DFT results

formula; symmetry; system; method; computed minimum vertical band gap [eV]
SiSeS; Pbcm, no. 57; Pbcm ordering, 33% unlike pairs; mTASK; 4.378